Calculated properties

Within HSE06 hybrid DFT, the (11-20) surface plane of Ga2PSb (P3m1) (10.2 Å slab) is found to have an ionization potential of 5.09 eV. Within mTASK, the (010) surface of Bi3PS3 (P21/m) (10.2 Å film) is found to have an ionization potential of 4.54 eV. The (010) surface plane of ThK4O4 (C2/m) (3.7 Å slab) was studied in r²SCAN+D3(BJ), where its ionization potential equals 2.55 eV. The (11-20) surface plane of TiMgN2 (R-3m) (7.5 Å slab) was studied in r²SCAN+D3(BJ)-ATM, where its ionization potential equals 4.22 eV. The (11-20) surface plane of AlGa3PSb3 (P3m1) (6.3 Å slab) was studied in DFT-LDA, where its ionization potential equals 5.12 eV. The (110) surface plane of AgKC2 (P4/mmm) (6.0 Å slab) was studied in HSE06 hybrid DFT, where its ionization potential equals 5.97 eV. Within r2SCAN meta-GGA, the (010) surface plane of BiCuSrS3 (P21/m) (5.9 Å slab) is found to have an ionization potential of 4.40 eV. Within r2SCAN meta-GGA, the (010) surface plane of Hg2Rb4O (C2/m) (8.5 Å slab) (remark: doubtful: the cells may differ in a second way, such as a distortion that only some of them made, so their differences needn't come from the stated change) is found to have an ionization potential of 1.86 eV. Within HISS, a nanosheet of ZnSnSSe (P3m1) (1L) (remark: doubtful) is found to have an ionization potential of 6.31 eV. The (110) surface plane of Ge2Si3 (C2/c) (d_slab = 14.0 Å, hydrogen termination) was studied in HSEsol, where its ionization potential equals 4.95 eV. The (010) surface of Cs2CaClI3 (Immm) (6.0 Å film) was studied in vdW-DF-C09, where its ionization potential equals 5.51 eV. Within DFT-LDA, a nanosheet of GeSiS3 (P21/c) (1L) is found to have an ionization potential of 6.06 eV.